compound	symmetry	theory	remark	result
rhodium aluminide	Pm$\bar{3}$m	DFT-r2SCAN	not checked against measurements	bulk Sharvin conductance per unit area in the [010] direction at room temperature 0.469 ×10¹⁵ S/m²
cobalt	P6$_3$/mmc	DFT-PBEsol	not checked against measurements	bulk Sharvin conductance per unit area in the [10$\bar{1}$0] direction at room temperature 1.09 ×10¹⁵ S/m²
tantalum metal	Im$\bar{3}$m	PBEsol + non-self-consistent spin-orbit coupling on rescaled r2SCAN geometries	not checked against measurements	bulk Sharvin conductance per unit area in the [110] direction at room temperature 1.80 ×10¹⁵ S/m²
molybdenum disilicide	I4/mmm	RPBE on rescaled r2SCAN geometries	not checked against measurements	bulk Sharvin conductance per unit area in the [001] direction at room temperature 0.130 ×10¹⁵ S/m²
gold	Fm$\bar{3}$m	PBEsol + non-self-consistent spin-orbit coupling on rescaled r2SCAN geometries	not checked against measurements	bulk Sharvin conductance per unit area in the [001] direction at room temperature 0.883 ×10¹⁵ S/m²
PtAl	P2$_1$3	RPBE on rescaled r2SCAN geometries	not checked against measurements	bulk Sharvin conductance per unit area in the [001] direction at room temperature 0.232 ×10¹⁵ S/m²
tantalum mononitride	P$\bar{6}$m2	DFT-r2SCAN	not checked against measurements	bulk Sharvin conductance per unit area in the [1$\bar{2}$10] direction at room temperature 0.0358 ×10¹⁵ S/m²
RhSi	P213	PBEsol + non-self-consistent spin-orbit coupling on rescaled r2SCAN geometries	not checked against measurements	bulk Sharvin conductance per unit area in the [10$\bar{1}$] direction at room temperature 0.0990 ×10¹⁵ S/m²
tantalum disilicide	P6$_2$22	PBEsol on rescaled r2SCAN geometries	not checked against measurements	bulk Sharvin conductance per unit area in the [10$\bar{1}$0] direction at room temperature 0.359 ×10¹⁵ S/m²
molybdenum phosphide	P$\bar{6}$m2	RPBE on rescaled r2SCAN geometries	not checked against measurements	bulk Sharvin conductance per unit area in the [1$\bar{2}$10] direction at room temperature 0.604 ×10¹⁵ S/m²
ruthenium monosilicide	Pm$\bar{3}$m	PBEsol + non-self-consistent spin-orbit coupling on rescaled r2SCAN geometries	not checked against measurements	bulk Sharvin conductance per unit area in the [001] direction at room temperature 0.439 ×10¹⁵ S/m²
niobium phosphide	I4$_1$md	RPBE on rescaled r2SCAN geometries	not checked against measurements	bulk Sharvin conductance per unit area in the [110] direction at room temperature 0.0684 ×10¹⁵ S/m²